DFT results

Calculations on InGaSb2 (Cm) with DFT (PBEsol) yield a lattice constant a of 6.311 Å, a lattice constant b of 5.724 Å and a lattice constant c of 6.266 Å.

Experimentally, PtBi2 (Pa-3) has a = 6.68 Å (pyrite type). Calculations on insizwaite (platinum dibismuthide) with DFT (r2SCAN) yield a lattice constant a of 6.770 Å.

With PBE+D3(BJ), we obtain for P substituting for Se (site 1 of 4) in Mo3SSe4Te (Cm) (1 in 12) a lattice constant a of 12.57 Å, a lattice constant b of 3.309 Å, a lattice constant c of 9.907 Å, a mean distance from the doped site to its 3 nearest neighbours of 2.418 Å and a change in volume per atom of -2.434 %.

With DFT (PBE), we obtain for a Nb-for-Mo substitution in Mo2 Ta1 W1 (Fm-3m, no. 225) (1 in every 16 substituted) a lattice constant a of 6.409 Å, a mean distance from the doped site to its 8 nearest neighbours of 2.796 Å and a change in volume per atom of 0.398 %.

Calculations on a H-for-O substitution (site 2 of 3) in Ge1 O6 Si2 (C2, no. 5) (4.17% H substitution) with DFT (PBE) yield a lattice constant a of 8.925 Å, a lattice constant b of 5.008 Å, a lattice constant c of 5.615 Å, a mean distance from the doped site to its 2 nearest neighbours of 1.845 Å and a change in volume per atom of 2.018 %.

With DFT (PBEsol), we obtain for an In-for-Li substitution in Li1 Mg1 Sr4 (I422, no. 97) (1 in every 4 substituted) a lattice constant a of 8.515 Å, a lattice constant c of 7.009 Å, a mean distance from the doped site to its 10 nearest neighbours of 3.529 Å and a change in volume per atom of -0.672 %.

Calculations on Pd1 Pt1 Si2 (P21/m, no. 11) with DFT (PBE) yield a lattice constant a of 5.641 Å, a lattice constant b of 3.562 Å, a lattice constant c of 6.062 Å, a density of 9.754 g/cm³, a mean distance to the nearest neighbour of 2.448 Å and a β of the conventional cell of 90.13 °.

Measurements on Ti2AlC (P63/mmc) find a = 3.058, c = 13.649 Å (polycrystal) and a density of 4.11 g/cm³ (theoretical density from lattice parameters). With DFT (PBE), we obtain for 211 MAX phase Ti2AlC a lattice constant a of 3.067 Å, a lattice constant c of 13.74 Å, a density of 3.998 g/cm³, a mean distance to the nearest neighbour of 2.305 Å and a shortest distance between two atoms of 2.109 Å.